Calculated properties

Task: estimate the r2SCAN meta-GGA result for orthorhombic BaRu₂O₆ (Pbam, orthorhombic).
Answer: max. atomic-sphere spin moment ms 1.22 μ_B and energy of the lowest competing magnetic order relative to the lowest altermagnetic order -238 meV per magnetic atom